DFT results

With LDA, we obtain for rutile TiO2 with 2 Ga for Ti and 1 Mo for Ti in 16 formula units (lowest arrangement found, stress-free, space group Fmm2, the ideal rutile cell's axes a ≤ b) (remark: the same calculation in r2SCAN+rVV10 missed its lab check; functionals disagree on whether it's polar; the cell is polar, so this may be a frozen ferroelectric's response; undoped rutile TiO2 comes out much too soft) a soft-mode frequency (E ∥ a) of 23 1/cm, a soft phonon frequency for polarization along b of 23 1/cm, a c-axis soft-mode frequency of 77 1/cm, a relative contribution of the soft mode to the lattice dielectric constant along a of 0.62, a fraction of the b-axis ionic permittivity due to the soft mode of 0.62 and a c-axis soft-mode contribution normalized to the c-axis ionic dielectric constant of 0.21.
Calculations on Ba-alloyed RP Sr$_{5}$Ti$_{4}$O$_{13}$ (2 Sr → Ba per 2 f.u.) (lowest arrangement found, stress-free, space group Aea2, the ideal Ruddlesden-Popper cell's axes a ≤ b) with LDA (remark: the same calculation in r2SCAN+rVV10 missed its lab check; functionals disagree on whether it's polar; the cell is polar, so this may be a frozen ferroelectric's response) yield a soft-mode frequency (E ∥ a) of 33 1/cm, a soft phonon frequency for polarization along b of 33 1/cm, a c-axis soft-mode frequency of 176 1/cm, a relative contribution of the soft mode to the lattice dielectric constant along a of 0.48, a fraction of the b-axis ionic permittivity due to the soft mode of 0.48 and a c-axis soft-mode contribution normalized to the c-axis ionic dielectric constant of 0.24.